Simulation summary

r2SCAN gives F1 N3 Te1 Zr3 (space group Cmcm, orthorhombic) a formation energy of -2.05 eV/atom.
r2SCAN predicts that Ca1 O6 Te1 Zr1 (space group P321, trigonal) has a formation energy of -2.52 eV/atom.
PBE gives B4 Ca1 Ir5 (space group Fmm2, orthorhombic) a formation energy of -0.31 eV/atom.
Experimentally, FePO4 (phase not stated) has a formation enthalpy of -299.6 kcal/mol (298 K). r2SCAN predicts that FePO4 (space group C222) has a formation energy of -2.07 eV/atom.
r2SCAN+rVV10 gives Cl13 Fe4 I2 (space group P1̄, triclinic) a formation energy of -0.97 eV/atom.
r2SCAN+rVV10 gives As1 Mg3 Sb1 (space group I2₁2₁2₁, orthorhombic) a formation energy of -0.60 eV/atom.
r2SCAN+rVV10 predicts that Hg3(BO3)2 (space group R-3c) has a formation energy of -1.45 eV/atom.
r2SCAN gives Fe1 Hf1 P1 (space group Pnma, orthorhombic) (without spin polarization) a formation energy of -0.92 eV/atom.
r2SCAN gives Fe1 Mn3 S4 (space group I4̄2m, tetragonal) a formation energy of -0.96 eV/atom.
r2SCAN gives cubic Sr₂NiIrO₆ a formation energy of -1.93 eV/atom.
r2SCAN gives Au1 C2 Na1 O6 (space group Cmme, orthorhombic) a formation energy of -1.20 eV/atom.
When Cr1 S1 (phase not stated) is measured, the formation enthalpy is -155.7 kJ/mol (298 K). r2SCAN+rVV10 gives Cr1 S1 (space group I4/mmm, tetragonal) a formation energy of -0.64 eV/atom.
r2SCAN gives Co2 H1 O4 (space group P2/m, monoclinic) a formation energy of -1.18 eV/atom.
r2SCAN gives Cs2 I6 Tc1 (space group Fm3̄m, cubic) a formation energy of -1.01 eV/atom.
r2SCAN gives ScRuSi (space group P-62m) a formation energy of -0.97 eV/atom.
r2SCAN predicts that Pa3 Rh3 Th4 (space group P6₃mc, hexagonal) has a formation energy of -0.47 eV/atom.
PBE predicts that C3 N6 Y2 (space group C2/m, monoclinic) has a formation energy of -0.79 eV/atom.
PBE gives B4 Ce1 W4 (space group P4₂/n, tetragonal) a formation energy of -0.25 eV/atom.
HSE06 predicts that Ge1 O6 Pb1 Te1 (space group P312, trigonal) has a formation energy of -1.30 eV/atom.
Experimentally, PtO2 (phase not stated) has a formation enthalpy of -133.3 kJ/mol. HSE06+D3 predicts that PtO2 (space group I4/m) has a formation energy of -0.35 eV/atom.
r2SCAN predicts that Cu1 Ga6 Th2 (space group Fm3̄m, cubic) has a formation energy of -0.47 eV/atom.
r2SCAN+rVV10 gives EuCuScS3 (space group Cmcm) a formation energy of -1.88 eV/atom.
HSEsol gives Ag1 Sc1 Te2 (space group R3̄m, rhombohedral) a formation energy of -0.90 eV/atom.
r2SCAN predicts that Li1 Mg1 N1 (space group F4̄3m, cubic) has a formation energy of -0.78 eV/atom.